First-principles data

Q: What does r2SCAN ΔSCF on r2SCAN+rVV10 geometries give for a surface Cu atom (bonded to 9 Cu, and to Ge of the adsorbate; level with the adsorbate-free surface's top heavy atom) beside intact adsorbed GeCl2 on bare Cu(111) (coverage 1.14 per nm²) (remark: its lab check passed, but had no case like this; at best metastable, as a reacted form is lower)?
A: The core-level Cu 2p3/2 binding energy (from the Fermi level, calibrated to one measured line) is 933.03 eV, the core-level Cu 2p3/2 binding-energy shift (relative to the substrate's own line) is 0.23 eV, the initial-state part of the Cu 2p3/2 shift (relative to the substrate's own line) is 0.32 eV and the final-state (screening) part of the Cu 2p3/2 shift (relative to the substrate's own line) is -0.09 eV.